Calculated properties

## amorphous In-Zn oxide (In:Zn = 1:2), O atom (bonded to 4 Zn; 3.71 Å from the defect) at an O vacancy holding two H (charge +2; as one H on metal and a hydroxyl; the missing O was bonded to 2 In and 1 Zn; nearest metals Zn at 1.9 Å, In at 2.0 Å, In at 2.0 Å, In at 3.2 Å and Zn at 3.9 Å)
LAK on r2SCAN geometries results
remark: such values missed their lab check; a learned potential made the glass
nuclear quadrupole coupling constant C_Q of ¹⁷O: 2.04 MHz

## amorphous Ga-Zn oxide (Ga:Zn = 2:1), O atom (bonded to 1 Ga and 2 Zn; 3.01 Å from the defect) at an O vacancy with one H 2.0 Å away (charge -1; as H on metal; the missing O was bonded to 2 Ga and 2 Zn; the metals nearest to the vacant site are Ga at 1.5 Å, Zn at 1.6 Å, Ga at 2.0 Å, Zn at 2.7 Å and Zn at 2.8 Å)
HSE06 on r2SCAN geometries results
remark: such values missed their lab check; a learned potential made the glass; metals trap two of the electrons
nuclear quadrupole coupling constant C_Q of ¹⁷O: 5.88 MHz

## amorphous In-Ga-Zn oxide (In:Ga:Zn = 1:3:6), O atom (neighbours Ga at 1.77 Å (which has 4 O), Zn at 1.92 Å (4 O), Zn at 2.11 Å (4 O); 2.22 Å from the defect) at an O vacancy holding one H (charge +1; as H on metal; the missing O was bonded to 2 Ga and 2 Zn; nearest metals Zn at 1.8 Å, Ga at 1.9 Å, Ga at 2.4 Å, Zn at 2.4 Å and Ga at 3.5 Å)
HSE06 on r2SCAN geometries results
remark: such values missed their lab check; a learned potential made the glass
nuclear quadrupole coupling constant C_Q of ¹⁷O: -4.37 MHz
asymmetry parameter η of the electric field gradient tensor: 0.78

## amorphous 3:1:1 indium-gallium-zinc oxide, O atom (bonded to 2 In, 1 Ga and 1 Zn at 1.98 to 2.23 Å), quenched sample no. 7, free of defects
r2SCAN with semicore states results
remark: such values missed their lab check; a learned potential made the glass
nuclear quadrupole coupling constant C_Q of ¹⁷O: -3.51 MHz

## amorphous-phase In2O3, O atom (bonded to 4 In; 3.99 Å from the defect) (the lower in coupling of 2 such) at interstitial H (charge -1; as a hydroxyl; nearest metals In at 2.4 Å, In at 2.5 Å, In at 2.7 Å, In at 2.9 Å and In at 2.9 Å)
r²SCAN results
remark: such values missed their lab check; a learned potential made the glass; it may ionize in a larger cell; metals trap two of the electrons, and in HSE06 such forms are almost never as stable as charge +1; includes a lasting rearrangement of the glass
nuclear quadrupole coupling constant C_Q of ¹⁷O: 2.23 MHz
asymmetry parameter η of the electric field gradient tensor: 0.55

## amorphous GaZnO_x (Ga/Zn = 5/1), O atom (bonded to 3 Ga; 2.12 Å from the defect) at an O vacancy (charge +2; the missing O was bonded to 2 Ga and 2 Zn; nearest metals Ga at 2.2 Å, Ga at 2.4 Å, Zn at 2.5 Å, Zn at 2.8 Å and Ga at 3.4 Å)
HSE06 on r2SCAN geometries results
remark: such values missed their lab check; a learned potential made the glass
nuclear quadrupole coupling constant C_Q of ¹⁷O: 6.00 MHz

## amorphous GaZnO_x (Ga/Zn = 1/5), O atom (bonded to 4 Zn at 1.94 to 2.03 Å), quenched sample no. 4, free of defects
LAK on r2SCAN geometries results
remark: such values missed their lab check; a learned potential made the glass
nuclear quadrupole coupling constant C_Q of ¹⁷O: -2.55 MHz

## amorphous 2:1:2 indium-gallium-zinc oxide, O atom (bonded to 2 In and 1 Ga at 1.84 to 2.17 Å), quenched sample no. 5, free of defects
LAK on r2SCAN geometries results
remark: such values missed their lab check; a learned potential made the glass
nuclear quadrupole coupling constant C_Q of ¹⁷O: 5.12 MHz

## amorphous InZnO_x (In/Zn = 5/1), O atom (bonded to 3 In; 3.73 Å from the defect) at interstitial H (charge -1; as H on metal; nearest metals Zn at 1.7 Å, In at 2.0 Å, Zn at 2.5 Å, Zn at 3.2 Å and In at 3.3 Å)
LAK on r2SCAN geometries results
remark: such values missed their lab check; a learned potential made the glass; usually not the lowest form at this charge
nuclear quadrupole coupling constant C_Q of ¹⁷O: 3.65 MHz

## amorphous InGaO_x (In/Ga = 1/5), O atom (bonded to 1 In and 2 Ga; 3.77 Å from the defect) at an O vacancy holding one H (charge -1; as H on metal; the missing O was bonded to 1 In and 2 Ga; nearest metals Ga at 1.6 Å, Ga at 2.0 Å, In at 2.2 Å, Ga at 3.3 Å and Ga at 3.3 Å)
r²SCAN results
remark: such values missed their lab check; a learned potential made the glass; metals trap two of the electrons, and in HSE06 such forms are almost never as stable as charge +1
nuclear quadrupole coupling constant C_Q of ¹⁷O: 4.61 MHz
asymmetry parameter η of the electric field gradient tensor: 0.03

## amorphous 2:3:1 indium-gallium-zinc oxide, O atom (bonded to 3 Ga at 1.88 to 1.96 Å), quenched sample no. 6, free of defects
r2SCAN with semicore states results
remark: such values missed their lab check; a learned potential made the glass
nuclear quadrupole coupling constant C_Q of ¹⁷O: 6.06 MHz

## amorphous In-Ga oxide (In:Ga = 2:1), O atom (bonded to 3 In and 1 Ga at 1.88 to 2.28 Å), defect-free, quenched sample 4
r2SCAN with semicore states results
remark: such values missed their lab check; a learned potential made the glass
nuclear quadrupole coupling constant C_Q of ¹⁷O: -2.75 MHz

## amorphous In-Ga-Zn oxide (In:Ga:Zn = 4:2:3), O atom (bonded to 2 In, 1 Ga and 1 Zn; 3.28 Å from the defect) at interstitial H (charge +1; as a hydroxyl; nearest metals In at 2.6 Å, In at 2.7 Å, In at 2.8 Å, In at 2.9 Å and Ga at 3.1 Å)
r²SCAN results
remark: such values missed their lab check; a learned potential made the glass
nuclear quadrupole coupling constant C_Q of ¹⁷O: 1.33 MHz
asymmetry parameter η of the electric field gradient tensor: 0.29

## amorphous 5:1:6 indium-gallium-zinc oxide, O atom (bonded to 1 In and 3 Zn; 3.16 Å from the defect) at an O vacancy holding two H (charge 0; as one H on metal and a hydroxyl; the missing O was bonded to 2 In and 1 Ga; nearest metals Ga at 1.9 Å, In at 2.3 Å, In at 2.5 Å, Zn at 3.2 Å and Zn at 3.8 Å)
r²SCAN results
remark: such values missed their lab check; a learned potential made the glass; it may ionize in a larger cell
nuclear quadrupole coupling constant C_Q of ¹⁷O: -2.93 MHz
asymmetry parameter η of the electric field gradient tensor: 0.29

## amorphous InGaO_x (In/Ga = 1/2), O atom (bonded to 2 In and 1 Ga; 3.19 Å from the defect) at an O vacancy (charge 0; the missing O was bonded to 3 In and 1 Ga; nearest metals In at 1.7 Å, Ga at 2.1 Å, In at 2.3 Å, In at 2.4 Å and Ga at 3.0 Å)
HSE06 on r2SCAN geometries results
remark: such values missed their lab check; a learned potential made the glass
nuclear quadrupole coupling constant C_Q of ¹⁷O: 4.73 MHz

## amorphous GaZnO_x (Ga/Zn = 1/1), O atom (bonded to 2 Ga and 1 Zn; 2.50 Å from the defect) at an O vacancy holding one H (charge -1; as H on metal; the missing O was bonded to 1 Ga and 3 Zn; nearest metals Zn at 1.7 Å, Ga at 1.7 Å, Zn at 1.8 Å, Zn at 2.1 Å and Zn at 3.7 Å)
r²SCAN results
remark: such values missed their lab check; a learned potential made the glass; it may ionize in a larger cell; metals trap two of the electrons
nuclear quadrupole coupling constant C_Q of ¹⁷O: -5.46 MHz
asymmetry parameter η of the electric field gradient tensor: 0.68